Simulation summary

Formula & Case & Theory & Remark & ²H NMR quadrupolar coupling parameter C_Q [MHz] & Asymmetry parameter of the nuclear quadrupole interaction \\
\hline
amorphous form of InGaZnO$_{4}$ & H atom (of a hydroxyl; nearest O at 0.970 and 2.50 Å; its O has Zn at 1.96 Å (which has 4 O), Ga at 2.08 Å (5 O), Zn at 2.31 Å (5 O)) at interstitial H (charge -1; as a hydroxyl; nearest metals Zn at 2.4 Å, Ga at 2.4 Å, Zn at 2.7 Å, In at 3.1 Å and In at 3.3 Å) & r²SCAN & such values missed their lab check, which had only other elements; a learned potential made the glass; metals trap two of the electrons, and in HSE06 such forms are almost never as stable as charge +1; includes a lasting rearrangement of the glass & 0.292 & 0.01 \\